Calculated properties

HSE06 predicts that Sb$_{\mathrm{Se}}$ in tetragonal NpOSe (P4/nmm) (on 1 of 8 sublattice sites) has a net spin magnetization integrated over the cell of 25.7 Bohr magnetons and a largest on-site spin moment of 2.990 Bohr magnetons.

GFN1-xTB (tight binding) gives a neutral Cu interstitial in Ge5Si9C2 (Pmm2) (32-atom cell) a density of states N(E) averaged over approximately E$_{F}$ ± 0.4 eV of 0.159 states/eV per atom.

r2SCAN predicts that neutral Ga$_{\mathrm{i}}$ in trigonal As$_{5}$Ga$_{4}$In$_{4}$P$_{3}$ (P3m1) (48-atom supercell, elemental reference states) has an energy of formation of 2.29 eV.

PBEsol predicts that a slab cut parallel to the (110) plane of Ag$_{5}$La$_{4}$Sr (approx. thickness 8 Å, Cd instead of the outermost Ag) has an electron work function of 3.26 eV.

HSE06 predicts that the (010) surface of BaSrMgAs2 (Cmc21) (17.3 Å film) has a nearest-neighbor distance averaged over all atoms of 2.862 Å, a vertical distance between the film's topmost and bottommost nuclei of 15.30 Å and a shortest nearest-neighbor distance of 2.585 Å.

rigid-ion Morse (force field) gives a (001)-oriented monoclinic MgO$_{4}$Zn$_{3}$ surface (C2/m) (11.1 Å slab) a surface energy γ of 0.95 J/m².

HSE06 gives tetragonal Au$_{4}$Ga$_{4}$Ni$_{3}$PdPt$_{4}$ (I4mm) a mean atomic volume of 14.5 Å3/atom.

PBEsol predicts that monoclinic Li$_{2}$S$_{2}$SiTe$_{2}$Zn (C2) has a transverse acoustic velocity v$_{T}$ in polycrystalline form of 2.072 km s⁻¹ and a Debye temperature from elastic wave velocities of 243.4 K.

WC predicts that Ga$_{\mathrm{Zn}}$ (next to 6 Cu and 8 Zn) in tetragonal Cu$_{4}$Zn$_{3}$ (I4/mmm) (on 1 of 15 sublattice sites) (remark: doubtful: it includes the strain energy of another functional's geometry) has a substitution energy E$_{sub}$ of 0.08 eV.

vdW-DF2 predicts that a (11-20)-oriented rhombohedral CdMgTe$_{5}$Zn$_{3}$ surface (R3m) (4.4 Å slab) has an ionization potential (IP) of 5.71 eV.

LDA gives the (010) surface of WSb2S (C2/m) (4.8 Å film) (remark: doubtful: it includes the strain energy of another functional's geometry) a surface energy γ of 1.06 J/m².

r2SCAN+D3(BJ) gives Br$_{\mathrm{Cl}}$ in trigonal ClH$_{2}$I$_{3}$Y$_{2}$ (P3m1) (on 1 of 4 sublattice sites) a substitution energy E$_{sub}$ of 0.36 eV.

HSE06 gives tetragonal SrHfO3 (I4/mcm) a calculated maximum gap around the Fermi energy of 5.649 eV and a calculated highest occupied to lowest unoccupied eigenvalue gap of 5.649 eV. Experiment gives SrHfO3 (cubic perovskite, Pm-3m) a band gap of 6.1 eV.

PET-OMat-S+D3(BJ) (machine-learned potential) gives Br$_{\mathrm{Se}}$ (site 2 of 6) in monoclinic As$_{3}$BiSe$_{6}$ (P2$_{1}$/m) (on 1 of 24 sublattice sites) a substitution energy E$_{sub}$ of -0.60 eV.

HSE06 gives a (110)-oriented tetragonal Ag$_{5}$Zr$_{3}$ surface (P4/mmm) (7.1 Å slab) an electron work function of 4.06 eV.

PBEsol gives a (010)-oriented monoclinic CSi$_{3}$Sn$_{2}$ surface (Cm) (7.7 Å slab) an electron work function of 4.57 eV.

PET-OMat-S (machine-learned potential) predicts that a (11-20)-oriented rhombohedral CCrNNb surface (R3m) (7.6 Å slab) has a surface energy γ of 2.19 J/m².

MS0 predicts that Mn$_{\mathrm{Te}}$ in rhombohedral O$_{3}$Te (R-3c) (dopant: Mn, 25%) has a net spin magnetization integrated over the cell of 1 Bohr magnetons and a largest on-site spin moment of 2.249 Bohr magnetons.

PBEsol predicts that neutral v$_{\mathrm{Cd}}$ (site 3 of 3) in orthorhombic Cd$_{3}$Se$_{2}$Te (Fdd2) (24 atoms per supercell) has a calculated maximum gap around the Fermi energy of 0.595 eV and a calculated highest occupied to lowest unoccupied eigenvalue gap of 0.000 eV.

TM predicts that a (100)-oriented tetragonal Al$_{4}$Mo surface (I4/m) (13.1 Å slab) (remark: doubtful: it includes the strain energy of another functional's geometry) has a surface energy γ of 2.20 J/m².

r2SCAN+D3(BJ) gives As$_{\mathrm{Se}}$ in trigonal Mo$_{2}$S$_{2}$SeTe (P3m1) (on 1 of 4 sublattice sites) a lattice parameter a of 3.302 Å, a c-axis lattice parameter of 12.64 Å, a mean dopant–neighbour distance over the 3 closest atoms of 2.538 Å and a ΔV$_{atom}$/V$_{atom}$ of -1.082 %.

r2SCAN+SOC predicts that a (001)-oriented monoclinic Ag$_{2}$Al surface (C2/c) (11.5 Å slab) has a density of states N(E) averaged over approximately E$_{F}$ ± 0.2 eV of 0.283 states/eV per atom.

rev-vdW-DF2 predicts that SnP2O6F2 (P-3) has a formation energy per atom of -2.29 eV/atom.

r2SCAN+D3(BJ) predicts that a 2D form of monoclinic AsClSe (C2/m) (number of layers: 3) has an electron affinity of 4.90 eV.